Task: estimate the r2SCAN meta-GGA result for a neutral Y vacancy in rock-salt YN (Fm-3m) (Y-rich).
Answer: defect formation energy (no ionic relaxation) 10.79 eV